Compound  Symmetry  Functional  Result
K2PdS8O26  P-1, no. 2  r2SCAN  energy above hull 0.0 meV/atom; cohesive energy 4.13 eV/atom; density 2.62 g/cm³
Y6PdAl2  P4_2/mnm, no. 136  r2SCAN  states at the Fermi level 0.77 per eV per atom